protolysis reaction TaF₅(g) + CH₃CH(CH₃)OH(g) → Ta(CH₃CH(CH₃)O)F₄(g) + HF(g) by CCSD(T)//ωB97X-D3(BJ) (remark: the same calculation in ωB97M-V missed its lab check on transition metals' reaction enthalpies) → enthalpy change of the reaction at 298 K -7.6 kJ/mol
bare GaAs (110) substrate, Cl atom (bonded to Hf; one of 2 alike) of intact adsorbed HfCl4, adsorbate coverage of 0.74 per nm² by r2SCAN ΔSCF on r2SCAN+rVV10 geometries (remark: its lab check passed, but had no case like this) → Cl 2p3/2 XPS binding energy referred to the vacuum level of the surface before adsorption and calibrated to a single measured peak 203.79 eV
clean ruthenium (0001) surface, reaction Ru(EtCp)2 → C14H17Ru* + H* (by C-H scission; Ru(EtCp)2 = bis(ethylcyclopentadienyl)ruthenium) at a full inhibitor layer of benzenethiol (bound by PhSH → C6H5* + S* + ½ H2; 1.9 per nm²), less one molecule per cell,, A = 1.57 nm², P = 10 Pa by transition-state theory on optB88-vdW//r2SCAN+rVV10 (remark: not checked against measurements; an unconfirmed saddle; assumes that the H is carried off; no path to this product was searched; the inhibitors move aside, over an unknown barrier; with estimated vibrations) → log10 of net reaction events per site per second at 150 °C, disregarding competing reactions -0.5, log10 of net reaction events per site per second at 250 °C, disregarding competing reactions 2.1, log10 of net reaction events per site per second at 350 °C, disregarding competing reactions 3.4
amorphous HfO₂ surface with OH at an areal density of 6.7 nm⁻², O atom (bonded to C) of intact adsorbed CO, adsorbate coverage of 0.84 per nm² by HSE06 ΔSCF on r2SCAN+rVV10 geometries (remark: its lab check passed, but had no case like this; one small patch, and a learned potential made the glass; less sure, as electrons probably drifted into a level that the hole pulls down) → O 1s XPS binding energy referred to the vacuum level of the surface before adsorption and calibrated to a single measured peak 540.34 eV, ΔEB(O 1s) relative to the substrate line 5.99 eV
clean (100) surface of TiN, reaction [C2H6N]* + Ru(C6H6)(chd) → [C2H6N]Ru(C6H6)* + chd (Ru(C6H6)(chd) = (benzene)(1,3-cyclohexadiene)ruthenium) at a full inhibitor layer of bis(dimethylamino)dimethylsilane (bound by SiMe2(NMe2)2 → SiC4H12N* + C2H6N*; 1.1 per nm²), slab cell with a surface area of 1.78 nm² by rev-vdW-DF2//r2SCAN+rVV10 (remark: not checked against measurements; a spectator ligand has slipped on or left its metal) → reaction energy to the fully separated products, referenced to the separated reactants 0.39 eV
dissociative electron capture by gaseous MoBr(CO) to give Mo(CO) + Br⁻ by ωB97M-V//ωB97X-D3(BJ) (remark: not checked against measurements) → reaction threshold energy from thermochemistry at 0 K 1.00 eV
individual Ni atom on a free-standing 1H-WSe₂ monolayer in which O occupies one Se site of the upper Se plane by RPBE on r2SCAN+rVV10 geometries (remark: the same calculation in r2SCAN+rVV10 missed its lab check) → ΔETS for atom permeation, referenced to the gas-phase atom 0.62 eV, energy of the penetration transition state referenced to the adatom on the pristine sheet 2.63 eV
a-GaZnO (Ga:Zn = 1:2), Ga atom (bonded to 5 O at 1.81 to 2.15 Å), non-defective cell, melt-quench realization 2 by HSE06 on r2SCAN geometries (remark: such values missed their lab check; a learned potential made the glass; the sign means little, as η is near 1) → ⁷¹Ga quadrupolar coupling constant C_Q 28.8 MHz
gas-phase ion-pair formation e⁻ + PdCp(allyl) → Pd(allyl)⁺ + Cp⁻ + e⁻ by PBE0-D3(BJ)//ωB97X-D3(BJ) (remark: not checked against measurements) → reaction threshold energy from thermochemistry at 0 K 7.73 eV
S at the Ru(0001)/β-Si₃N₄(0001) coincidence interface, A = 1.58 nm² per solute, coincidence lattice of 25:3 surface meshes, azimuthal rotation 30°, Si₃N₄ strained by 2.6% and 2.6% by r²SCAN (remark: not checked against measurements; an idealized interface, with no sites tried inside the Si3N4) → free-surface segregation energy of a solute from a substitutional site in bulk Ru to the Ru fracture surface (negative if bound) -4.76 eV
clean copper (111) surface, reaction [C2H5S]* + HfCp(NMe2)3 → NMe2* + [C2H5S]Hf(C5H5)(NMe2)2 (HfCp(NMe2)3 = (cyclopentadienyl)tris(dimethylamido)hafnium) at a full inhibitor layer of ethanethiol (bound by EtSH → C2H5S* + ½ H2; 6.1 per nm²), slab cell with a surface area of 1.48 nm² by rev-vdW-DF2//r2SCAN+rVV10 (remark: not checked against measurements; a surface atom is drawn up, over an unknown barrier) → ΔE, separated reactants → adsorbed products 1.93 eV
hexafluorobutadiene adsorbed on bare rutile SnO2(110), molecular adsorption, coverage 0.78 nm⁻² by r2SCAN+rVV10 (remark: electrons probably enter the slab's conduction band, so it's sensitive to the cell and method; a lower structure may have been missed) → d_min(C_ads-O_surf) 1.36 Å, largest C-C bond length change upon adsorption 0.185 Å, largest adsorption-induced change in C-F bond length 0.076 Å
amorphous SiO₂ surface with OH at an areal density of 4.1 nm⁻², O atom (in a molecule with no bond to the surface; bonded to C; one of 6 alike) of intact adsorbed W(CO)6, adsorbate coverage of 0.69 per nm² by HSE06 ΔSCF on r2SCAN+rVV10 geometries (remark: its lab check passed, but had no case like this; one small patch, and a learned potential made the glass; the surface is metastable, as it has a lower form) → O 1s XPS binding energy referred to the vacuum level of the surface before adsorption and calibrated to a single measured peak 539.12 eV, ΔEB(O 1s) relative to the substrate line 0.95 eV
SiClOH on tetragonal MoSi₂(112) with Si termination by RPBE//rev-vdW-DF2 (remark: the same calculation in rev-vdW-DF2 missed its lab check) → energy of formation from H₂O(g), SiH₄(g), HCl(g) and H₂(g) -1.45 eV
amorphous In-Ga-Zn oxide (In:Ga:Zn = 1:1:4), O atom (bonded to 1 Ga and 2 Zn; to 1 Ga and 3 Zn without the defect; 3.63 Å from the defect) at interstitial H (charge -1; as a hydroxyl; nearest metals In at 2.4 Å, Zn at 2.5 Å, In at 2.6 Å, Zn at 2.6 Å and Ga at 3.5 Å) by LAK on r2SCAN geometries (remark: such values missed their lab check; a learned potential made the glass; it may ionize in a larger cell; metals trap two of the electrons, and in HSE06 such forms are almost never as stable as charge +1) → C_Q(¹⁷O) -4.02 MHz
reaction Ti(N(CH3)2)2(Cp)* → Ti(N(CH3)2)(Cp)* + N(CH3)2* on Si-terminated C49-TiSi2(021) (axes a < c < b) by rev-vdW-DF2 (remark: this method missed its lab check; the saddle has no imaginary mode on a rigid slab) → intrinsic activation energy of the surface step, from the adsorbed reactant 0.16 eV
corundum (aluminium oxide), Bi incorporated on the Al sublattice by DD-RSH-CAM → most positive stable charge 2 e
acetic acid adsorbed on Si(110), with one H on each top Si atom, coverage 0.80 per nm², reacted: C2H5O2 (with H from the surface, on Si) by HSE06-D3//r2SCAN+rVV10 (remark: not checked against measurements; other products may be lower) → adsorption energy with surface reaction, referenced to the gas-phase molecule (exothermic negative) -1.05 eV
cubic zirconium mononitride in Fm3̄m, #225, V_N–F complex, F coordinated by 6 Zr by r²SCAN → F vibrational energy ħω (lowest of three modes, frozen host lattice) 28 meV, F vibrational energy ħω (middle of three modes, frozen host lattice) 28 meV, highest F vibrational frequency ħω in the rigid-lattice approximation 28 meV
clean (111) surface of platinum, etch step HF(g) → F (on 1 Pt) + H (on 1 Pt) (HF breaking its H-F bond), A = 1.07 nm² per surface cell by RPBE//r2SCAN+rVV10 (remark: not checked against measurements; its electronic state is in doubt) → reaction barrier with respect to the adsorbed reactant 0.98 eV, transition state energy with respect to the separated reactants 1.02 eV, transition-state energy relative to the final state, ETS − EFS 0.28 eV, max_(i<j) (Ej − Ei) along the reaction path 1.02 eV
InGaZnO₄ with an amorphous structure, O atom (bonded to 1 In, 1 Ga and 1 Zn; 3.83 Å from the defect) at interstitial H (charge -1; as H on metal; nearest metals In at 1.9 Å, In at 2.0 Å, Ga at 3.2 Å, Ga at 3.3 Å and Ga at 3.4 Å) by HSE06 on r2SCAN geometries (remark: such values missed their lab check; a learned potential made the glass; usually not the lowest form at this charge; includes a lasting rearrangement of the glass; the sign means little, as η is near 1) → C_Q(¹⁷O) -5.10 MHz
metal-ferroelectric-metal stack of (111)-oriented Pca2_1 Hf₀.₅Zr₀.₅O₂ and V(111) electrodes at zero bias, 6 cation planes thick, ordered alloy, bcc V strained to fit the film, abrupt single-domain model, polarization counted from cubic fluorite, at the interface that the polarization points away from by r2SCAN+rVV10 (remark: not checked against measurements; an electrode reconstructed) → areal number density of film Zr to electrode V contacts 17.7 per nm², minimum distance between Zr in the film and V in the electrode 2.86 Å, ⟨d⟩ of Zr(film)–V(electrode) contacts 3.37 Å
cubic aluminium phosphide in F4̄3m, #216, interstitial He atom at an intrinsic stacking fault (ISF) on (111), q = 0, with respect to the lowest-energy site in the bulk by r2SCAN (VASP) (remark: not checked against measurements) → defect site energy at a distance of 1.4 Å from the central plane of the fault in the cation-face direction (coordination: 3 Al, 3 P) -0.207 eV, site energy at 1.7 Å from the fault center toward the anion face, next to 3 Al and 3 P -0.211 eV, relative defect energy ΔE at a site neighbouring 4 Al, 4.4 Å from the fault mid-plane on the cation-face side 0.005 eV, defect site energy at a distance of 10.7 Å from the central plane of the fault in the anion-face direction (coordination: 4 P) 0.284 eV
zinc-blende InAs in F-43m, Ge on In's site, charge +1, no free-carrier scattering, 1e20 defects/cm³ by HSE06 (partly with r2SCAN force constants) + T-matrix and Boltzmann transport (remark: the same calculation in r2SCAN missed its lab check on dopants that give free carriers; the defect's scattering is probably a little low) → lattice thermal conductivity κL at room temperature for a boundary mean free path of 20 nm 3.05 W/(m K), lattice thermal conductivity κL at room temperature for a boundary mean free path of 100 nm 6.65 W/(m K), lattice thermal conductivity κL at room temperature for a boundary mean free path of 1000 nm 13.9 W/(m K)
gas-phase reaction WCl5 + Si(OH)(OSiH3)3 → W(OH)Cl4 + SiCl(OSiH3)3, second reactant: a molecular model of a lone silanol; surface modeled: silica by PW6B95-D3(BJ)//ωB97X-D3(BJ) (remark: not checked against measurements; strong spin-orbit coupling is left out) → Δ‡H at 298 K (doublet PES, referenced to separated reactants) 17.9 kJ/mol
one Ta atom on free-standing monolayer h-BN with a single B vacancy, at 6% biaxial tension, at the saddle point for penetration through the sheet by r2SCAN+rVV10 → distance from the sheet's mid-plane 0.00 Å, net atomic charge of Ta from Bader analysis 1.62 e, Hirshfeld magnetic moment of Ta 0.00 μ_B, N↑ − N↓ 0 μ_B, minimum Ta–N separation 1.90 Å, energy cost of deforming the sheet 0.55 eV
near-interface O vacancy with 2 N substituted for 2 O beside it, for amorphous Al₂O₃ on amorphous InGaZnO₄, at a depth of 2.0 Å in amorphous Al₂O₃ from interface 1 by r²SCAN (remark: one site in one model; shallow levels aren't counted; includes a wider rearrangement of the stack) → stable charge state at the a-InGaZnO₄ VBM 3 e, defect charge state with the Fermi level at the conduction band edge of amorphous InGaZnO₄ 1 e
B2 nickel monoaluminide by HSE (remark: not checked against measurements) → Sharvin conductance per unit area through the (001) plane 0.993 ×10¹⁵ S/m², Sharvin conductance per unit area through the (110) plane 1.03 ×10¹⁵ S/m², Sharvin conductance per unit area through the (111) plane 1.08 ×10¹⁵ S/m², ballistic conductance per area, mean over all planes 1.03 ×10¹⁵ S/m²
a-InGaO (In:Ga = 1:1), In atom (bonded to 6 O at 2.06 to 2.40 Å), non-defective cell, melt-quench realization 2 by r²SCAN (remark: such values missed their lab check, which had only other elements; a learned potential made the glass) → ¹¹⁵In quadrupolar coupling constant C_Q 251 MHz, asymmetry parameter η of the electric field gradient tensor 0.76
gaseous Hf(NMe2)3(OiPr)⁺, doublet, cation of: tris(dimethylamido)(isopropoxo)hafnium by ωB97X-D3(BJ) → highest Hirshfeld fragment spin population among the dimethylamido ligands 0.92, Hirshfeld ρ_spin(OiPr) 0.00
In-Ga-Zn oxide (amorphous, 2:1:3 metal atomic ratio), O atom (bonded to 3 In and 1 Ga; 3.51 Å from the defect) at an O vacancy (charge +2; the missing O was bonded to 1 In and 2 Zn; nearest metals Zn at 2.2 Å, Zn at 2.3 Å, In at 2.4 Å, Zn at 3.1 Å and In at 3.1 Å) by LAK on r2SCAN geometries (remark: such values missed their lab check; a learned potential made the glass) → C_Q(¹⁷O) -2.56 MHz
In-Ga-Zn oxide (amorphous, 4:1:1 metal atomic ratio), O atom (neighbours Zn at 1.97 Å (which has 4 O), In at 2.09 Å (5 O), In at 2.09 Å (3 O); 3.5 Å from the defect) at an O vacancy holding one H (charge 0; as H on metal; the missing O was bonded to 1 In and 2 Ga; nearest metals In at 1.9 Å, Zn at 2.0 Å, In at 2.4 Å, In at 2.5 Å and Ga at 3.4 Å) by HSE06 on r2SCAN geometries (remark: not checked against measurements; a learned potential made the glass; the structure isn't a minimum in HSE06; this form is never the stable one in HSE06) → one-third of the trace of the ¹⁷O hyperfine tensor -36.1 MHz, ¹⁷O hyperfine coupling Axx (smallest-magnitude principal value) -23.9 MHz, ¹⁷O HFC tensor principal value of intermediate magnitude -24.2 MHz, ¹⁷O hyperfine tensor eigenvalue of greatest magnitude -60.2 MHz